| Compound | Symmetry | System | Functional | Result |
|---|---|---|---|---|
| MoRu3Co2 | P-6m2, #187 | - | MACE-MPA-0 (machine-learned potential) | atomic volume 13.2 Å³/atom |
| TiMnCo4 | F-43m, #216 | -1.5% biaxial strain in the (001) plane | PBEsol+SOC | net magnetization 1.27 μB/atom |